Calculated properties

With harmonic transition-state theory on rev-vdW-DF2, we obtain for Ru(dmbd)(CO)3* → Ru(CO)3* + dmbd* on Ru(10-15) at 5.9 CO per nm² precoverage (1.69 nm² cell, dmbd: 2,3-dimethylbutadiene) (remark: this method missed its lab check on clean surfaces' barriers; no saddle was found on the path; may be too fast, as any rise to the separated fragments isn't counted) a log10 k_fwd (s⁻¹) at 200 °C of 3.3, a log10 k_fwd (s⁻¹) at 300 °C of 5.4 and a log10 k_fwd (s⁻¹) at 400 °C of 6.8.
Calculations on the reaction Rh(acac)(CO)2* → Rh(CH3C(O)CHC(CH2)O)(CO)2* + H* on Rh(111) precovered with 7.6 CO per nm² (1.57 nm² cell, acac: acetylacetonate) with harmonic transition-state theory on optB88-vdW//rev-vdW-DF2 (remark: the same calculation in rev-vdW-DF2 missed its lab check on clean surfaces' barriers; the barrier may be far too high, as the path may not begin at the reactant's lowest pose; may be too fast, as any rise to the separated fragments isn't counted) yield a log10 k_fwd (s⁻¹) at 200 °C of 0.7, a log10 k_fwd (s⁻¹) at 300 °C of 2.5, a log10 k_fwd (s⁻¹) at 400 °C of 3.8 and a common logarithm of the reaction probability per surface collision from the gas phase at 300 °C, layer blocking not included of 0.0.
Calculations on the reaction MoCp(NO)* → Mo(Cp)* + NO* on Mo(111) with harmonic transition-state theory on r²SCAN+rVV10//rev-vdW-DF2 (remark: the same calculation in rev-vdW-DF2 missed its lab check on barriers; only an estimate, as no saddle converged) yield a log10 k_fwd (s⁻¹) at 200 °C of 9.0, a log10 k_fwd (s⁻¹) at 300 °C of 9.6 and a log10 k_fwd (s⁻¹) at 400 °C of 9.9.
With harmonic transition-state theory on RPBE//rev-vdW-DF2, we obtain for the bond scission of adsorbed Ir(CH2CHCH2)(CO)3 that gives Ir(CH2CHCH)(CO)3* and H* on iridium (100) (remark: it probably has a faster way to split) a log10 k_fwd (s⁻¹) at 200 °C of 8.1, a log10 k_fwd (s⁻¹) at 300 °C of 9.0, a log10 k_fwd (s⁻¹) at 400 °C of 9.6, a log10(k_rev/s⁻¹) at 300 °C, per site at unit coverages of 4.0 and a log10 of the reaction probability per incident gas molecule at 300 °C of 0.0.
With harmonic transition-state theory on r²SCAN+rVV10//rev-vdW-DF2, we obtain for the reaction CuCl* + H* → Cu* + HCl* on Al-terminated θ-CuAl2(001) precovered with 19.2 H per nm² (A = 1.46 nm²) (remark: the same calculation in rev-vdW-DF2 missed its lab check on clean surfaces' barriers; the surface itself rearranges; the layer rearranges into a higher form than its reference, and a lower one may exist) a log₁₀(k1/s⁻¹), forward step, per site with θ = 1 for each adsorbed reactant, T = 200 °C of -12.2, a log₁₀(k1/s⁻¹), forward step, per site with θ = 1 for each adsorbed reactant, T = 300 °C of -7.7, a log₁₀(k1/s⁻¹), forward step, per site with θ = 1 for each adsorbed reactant, T = 400 °C of -4.6 and a log10(k_rev/s⁻¹) at 300 °C, per site at unit coverages of 3.4.
Calculations on Al(CH2CHCH2)I2(a) → AlI2(a) + CH2CHCH2(a) at the Al-terminated Ni2Al3(10-11) surface with harmonic transition-state theory on RPBE//rev-vdW-DF2 (remark: the barrier may be too low, as DFT didn't follow the whole path) yield a log10 k_fwd (s⁻¹) at 200 °C of 4.9, a log10 k_fwd (s⁻¹) at 300 °C of 6.2, a log10 k_fwd (s⁻¹) at 400 °C of 7.2, a log10(k_rev/s⁻¹) at 300 °C, per site at unit coverages of 3.4 and a log10 of the reaction probability per incident gas molecule at 300 °C of 0.0.
Calculations on Ni(C2H5)Cl(a) → NiCl(a) + C2H5(a) at the Al-terminated NiAl(100) surface with harmonic transition-state theory on r²SCAN+rVV10//rev-vdW-DF2 (remark: the same calculation in rev-vdW-DF2 missed its lab check on barriers) yield a log10 k_fwd (s⁻¹) at 200 °C of 7.3, a log10 k_fwd (s⁻¹) at 300 °C of 8.4, a log10 k_fwd (s⁻¹) at 400 °C of 9.1 and a log10(k_rev/s⁻¹) at 300 °C, per site at unit coverages of 7.2.
With harmonic transition-state theory on rev-vdW-DF2, we obtain for the reaction SiH2Cl2* → SiH2Cl* + Cl* on Si-terminated CoSi2(111) precovered with 3.4 (EtCp) per nm² (1.49 nm² cell) (remark: this method missed its lab check on clean surfaces' barriers; the layer has a lower arrangement that the search missed; only an estimate, as no saddle converged) a log10 k_fwd (s⁻¹) at 200 °C of -9.3, a log10 k_fwd (s⁻¹) at 300 °C of -5.5, a log10 k_fwd (s⁻¹) at 400 °C of -2.7 and a common logarithm of the reaction probability per surface collision from the gas phase at 300 °C, layer blocking not included of -18.3.
With harmonic transition-state theory on optB88-vdW//rev-vdW-DF2, we obtain for the reaction Al(CH3CH(CH2)CH3)3Cl* → Al(CH3CH(CH2)CH3)3* + Cl* on Al/Ru-terminated RuAl(110) (remark: the same calculation in rev-vdW-DF2 missed its lab check on barriers; the barrier may be too low, as DFT didn't follow the whole path) a log10 k_fwd (s⁻¹) at 200 °C of 7.9, a log10 k_fwd (s⁻¹) at 300 °C of 8.8, a log10 k_fwd (s⁻¹) at 400 °C of 9.4 and a log10(k_rev/s⁻¹) at 300 °C, per site at unit coverages of 2.8.
Calculations on the reaction Ni(EtCp)2* → Ni(EtCp)* + (EtCp)* on Ni/Si-terminated NiSi(111) precovered with 2.6 Si per nm² (A = 1.54 nm²) with harmonic transition-state theory on r²SCAN+rVV10//rev-vdW-DF2 (remark: the same calculation in rev-vdW-DF2 missed its lab check on clean surfaces' barriers; DFT didn't follow the whole path; may be too fast, as any rise to the separated fragments isn't counted) yield a log10 k_fwd (s⁻¹) at 200 °C of -1.1, a log10 k_fwd (s⁻¹) at 300 °C of 1.3, a log10 k_fwd (s⁻¹) at 400 °C of 3.0 and a log10 of the reaction probability per incident gas molecule at 300 °C of -4.4.
With harmonic transition-state theory on rev-vdW-DF2, we obtain for the reaction Hf(NH2)F3* → HfF3* + NH2* on Hf/N-terminated HfN(100) (remark: this method missed its lab check on barriers) a log10 k_fwd (s⁻¹) at 200 °C of 0.7, a log10 k_fwd (s⁻¹) at 300 °C of 2.9, a log10 k_fwd (s⁻¹) at 400 °C of 4.5 and a log10(k_rev/s⁻¹) at 300 °C, per site at unit coverages of 10.6.
Calculations on the reaction AlH3(N(CH3)3)* → AlH2(N(CH3)3)* + H* on Al-terminated Al3Ti(110) precovered with 17.1 Al per nm² (1.4 nm² cell) with harmonic transition-state theory on rev-vdW-DF2 (remark: this method missed its lab check on clean surfaces' barriers; the saddle has no imaginary mode on a rigid slab; may be too fast, as any rise to the separated fragments isn't counted) yield a log10 k_fwd (s⁻¹) at 200 °C of 10.8, a log10 k_fwd (s⁻¹) at 300 °C of 11.3, a log10 k_fwd (s⁻¹) at 400 °C of 11.6 and a log10 of the reaction probability per incident gas molecule at 300 °C of 0.0.